{"compound": "bare monoclinic HfO2(-111)", "system": "reaction SiMe2(NMe2)2 → SiMe2(NMe2)* + NMe2* (dissociative adsorption), 1.31 nm² cell", "method": "r²SCAN+rVV10", "remark": "the saddle may be that of another motion", "q_B(reacting Hf, TS) [e]": 2.71, "q_B(reacting O, TS) [e]": -1.46, "q_B(reacting Si, TS) [e]": 3.04, "q_B(reacting N, TS) [e]": -1.35}